Simulation summary

Q: What does PBEsol give for HfWNbC3 in P3m1 (at the lattice parameters of HfWVC3)?
A: The density of states within about 0.2 eV of the Fermi energy is 0.326 states/eV per atom.

Q: What does optB88-vdW give for TaW2Si6 in C222?
A: The density of states within about 0.2 eV of the Fermi energy is 0.262 states/eV per atom.

Task: estimate the LDA result for Fe2CoNi in P4/mmm (under biaxial strain of +0.5% in the (001) plane).
Answer: density of states within about 0.2 eV of the Fermi energy 1.583 states/eV per atom, average electron speed at the Fermi level 2.113 10⁵ m/s, spin polarization around the Fermi energy 37.67 %, maximum local spin moment 1.752 Bohr magnetons, strain energy 0.496 meV atom⁻¹ and average of the two in-plane principal stresses (tension taken as positive) 1.718 GPa

Task: estimate the PBEsol result for PdCo3GeSi3 in R3 (under biaxial strain of +2% in the (0001) plane).
Answer: density of states within about 0.2 eV of the Fermi energy 0.442 states/eV per atom

Q: What does PBE give for K2TlVF6 in Fm-3m?
A: The density of states within about 0.2 eV of the Fermi energy is 0.762 states/eV per atom, the spin polarization around the Fermi energy is 100 % and the maximum local spin moment is 1.852 Bohr magnetons.

Task: estimate the LDA result for zincblende CoN.
Answer: density of states within about 0.2 eV of the Fermi energy 0.692 states/eV per atom and average electron speed at the Fermi level 5.127 10⁵ m/s

Task: estimate the LAK result for ordered W0.5Mo0.5Ni in Pmm2 ((100)-plane biaxial strain: +1.6%, cell clamped out of plane).
Answer: density of states within about 0.2 eV of the Fermi energy 0.775 states/eV per atom, strain energy 11.72 meV atom⁻¹ and average of the two in-plane principal stresses (tension taken as positive) 8.096 GPa

Q: What does rev-vdW-DF2 give for ZrTaNb2N4 in P-6m2 (+3% strain applied along the [0001] axis)?
A: The density of states within about 0.2 eV of the Fermi energy is 0.230 states/eV per atom, the strain energy is 16.70 meV atom⁻¹ and the uniaxial stress (tension positive) is 15.93 GPa.

Task: estimate the LAK result for LiOsO3 in R-3c (under biaxial strain of -1.5% in the (0001) plane).
Answer: density of states within about 0.2 eV of the Fermi energy 0.549 states/eV per atom, strain energy 4.740 meV atom⁻¹ and average of the two in-plane principal stresses (tension taken as positive) -4.683 GPa

Q: What does PBE give for Ba2HfTe4 in I4/mmm (under biaxial strain of +0.8% in the (001) plane) (remark: doubtful)?
A: The density of states within about 0.2 eV of the Fermi energy is 0.088 states/eV per atom.

Q: What does LDA give for ZrH2 in I4/mmm (on the lattice of TiH2)?
A: The density of states within about 0.2 eV of the Fermi energy is 0.237 states/eV per atom.

Task: estimate the PBE result for HfNbSi4 in Amm2.
Answer: density of states within about 0.2 eV of the Fermi energy 0.441 states/eV per atom

Q: What does PBEsol give for Bi2RuFeO6 in R3?
A: The density of states within about 0.2 eV of the Fermi energy is 0.695 states/eV per atom, the spin polarization around the Fermi energy is 15.09 % and the maximum local spin moment is 3.599 Bohr magnetons.

Q: What does PBE give for shandite-type Ni3Pb2Se2 in R-3m (+1.5% biaxial strain in the (10-10) plane)?
A: The density of states within about 0.2 eV of the Fermi energy is 0.546 states/eV per atom, the strain energy is 2.052 meV atom⁻¹ and the average of the two in-plane principal stresses (tension taken as positive) is 1.067 GPa.

Q: What does PBE give for a 2D sheet of CdNiTiTe4 (biaxial strain ε∥ = +1%)?
A: The density of states within about 0.2 eV of the Fermi energy is 0.837 states/eV per atom, the spin polarization around the Fermi energy is -1.50 %, the maximum local spin moment is 0.172 Bohr magnetons, the strain energy is 0.890 meV atom⁻¹ and the average in-plane stress σ2D (+ tensile, − compressive) is 0.924 N/m.

Q: What does PBE give for ZrNbN2 in P-6m2 (+2.4% strain applied along the [11-20] axis)?
A: The density of states within about 0.2 eV of the Fermi energy is 0.421 states/eV per atom, the average electron speed at the Fermi level is 4.102 10⁵ m/s, the strain energy is 8.304 meV atom⁻¹ and the uniaxial stress (tension positive) is 9.711 GPa.